Calculated properties

tetragonal CaLiSb (I4/mmm)
functional: LDA
N(E) within ~0.2 eV of EF: 0.251 states/eV per atom

cubic ScHfRuCo (F-43m)
functional: HSE
N(E) within ~0.2 eV of EF: 0.206 states/eV per atom
mean carrier speed at the Fermi energy: 3.953 10⁵ m/s

Mg4TaO5 (I4/m)
functional: LDA (VWN)
N(E) within ~0.2 eV of EF: 0.510 states/eV per atom

tetragonal Zr2RuIn (P4/mmm)
functional: WC
N(E) within ~0.2 eV of EF: 0.807 states/eV per atom
mean carrier speed at the Fermi energy: 2.658 10⁵ m/s